Computed values

| Crystal | Space group | Case | Theory | Formation energy [eV per atom] |
|---|---|---|---|---|
| Ba3InN | Pm-3m, #221 | non-spin-polarized | r2SCAN+rVV10 | -0.53 |